{"formula": "interstitial H in amorphous InGaZnO4 (cooled at 3 K/ps)", "case": "168-atom sample no. 4", "xc": "DFT-r2SCAN", "remark": "a learned potential made the glass; not checked against measurements; the RPA puts such levels lower in energy; the trap may ionise in a larger cell", "transition level below conduction band (+1/-1, between each charge's most stable site) [eV]": -0.95}
{"formula": "alpha-cristobalite SiO2 (101) surface carrying 4.9 × 10¹⁴ single silanols/cm²", "case": "band of the O-H stretch of weakly hydrogen-bonded OH bonded to Si (2 modes per cell) at the reacting site before the step O-H* + HfCp(NMe2)3 → O-Hf(C5H5)(NMe2)2* + HNMe2, 1.6 nm² supercell", "xc": "r2SCAN+rVV10", "mean length of the stretching bonds [Å]": 0.968, "Cartesian force constant between the bond's two atoms (along the bond) [eV/Å²]": 47.1, "hydrogen-bond length from H to O [Å]": 2.30}